When the reaction SiH3CH2CHCH2(a) → SiH2CH2CHCH2(a) + H(a) on δ-Ni2Si(100), Ni termination, b < a < c axis convention is calculated with harmonic transition-state theory on rev-vdW-DF2 (remark: this method missed its lab check on barriers; it probably has a faster way to split), the log10 of the forward rate constant in s⁻¹ (200 °C) is 13.0, the log10 of the forward rate constant in s⁻¹ (300 °C) is 13.1, the log10 of the forward rate constant in s⁻¹ (400 °C) is 13.1, the log10 of the backward rate constant in s⁻¹ (300 °C, per site at unit coverages) is 10.7 and the log10 of the reaction probability per collision from the gas (300 °C) is 0.0.